DD-PBE0 gives an O vacancy in amorphous Ga2O3 (180-atom sample no. 1, Fermi level at the conduction band minimum, against ½O2) (remark: a learned potential made the glass; not checked against measurements) a defect formation energy at the lowest-energy site, q = +2 of 4.81 eV and a defect formation energy at the lowest-energy site, q = 0 of 3.23 eV.
HISS gives interstitial H in amorphous In-Zn oxide (In:Zn = 2:1) (168-atom sample no. 7, Fermi level at the conduction band minimum, against ½H2) (remark: a learned potential made the glass; not checked against measurements) a defect formation energy at the lowest-energy site, q = +1 of -1.02 eV and a most-stable-site formation energy (charge -1, only hydridic H counted at -1) of 0.32 eV.